LDA gives monoclinic titanium ruthenium oxide TiRu3O8 (C2/m) (-3% [001] uniaxial strain, lateral dimensions fixed) a density of states within about 0.4 eV of the Fermi level of 0.665 states/eV per atom, an energy relative to the unstrained cell of 9.555 meV/atom and a uniaxial stress, positive in tension of -9.437 GPa. RPBE predicts that pyrite-type PtSb2 (Pa-3) has a density of states within about 0.4 eV of the Fermi level of 0.170 states/eV per atom. PBEsol predicts that monoclinic niobium titanium vanadium selenide Nb2TiVSe8 (C2/m) (ε_biax = +0.75% in the (001) plane) has a density of states within about 0.4 eV of the Fermi level of 0.599 states/eV per atom, a spin polarisation near the Fermi level of 27.88 %, a largest spin moment on one atom of 1.376 μB, an energy relative to the unstrained cell of 0.788 meV/atom and a mean in-plane stress, positive in tension of 0.970 GPa. PBE gives hexagonal molybdenum boride MoB2 (P63/mmc) (under 16 GPa pressure) a density of states within about 0.4 eV of the Fermi level of 0.276 states/eV per atom. PBE gives orthorhombic copper manganese tin selenide Cu2MnSnSe4 (Amm2) a density of states within about 0.4 eV of the Fermi level of 0.319 states/eV per atom, a spin polarisation near the Fermi level of 27.37 %, a largest spin moment on one atom of 4.077 μB and an energy relative to the I-42m order of 25.21 meV/atom. LDA gives monoclinic NbZr2CN2 (Cm) (ordering with Cm symmetry, 44% of pairs unlike) (remark: doubtful: the average over energy may be far from the value at the Fermi level itself, and can even change the other way) a density of states within about 0.4 eV of the Fermi level of 0.468 states/eV per atom. PBE predicts that lacunar spinel AlV4S8 (F-43m) (+2.25% shear deformation between [001] and [110]) has a density of states within about 0.4 eV of the Fermi level of 0.407 states/eV per atom, a spin polarisation near the Fermi level of -27.79 %, a largest spin moment on one atom of 1.241 μB, an energy relative to the unstrained cell of 1.460 meV/atom and a shear stress of 1.172 GPa. PBE predicts that tetragonal titanium ruthenium oxide TiRuO4 (P-421m) (uniaxial strain ε = +1% along [001]) has a density of states within about 0.4 eV of the Fermi level of 0.531 states/eV per atom, an energy relative to the unstrained cell of 0.573 meV/atom and a uniaxial stress, positive in tension of 1.693 GPa.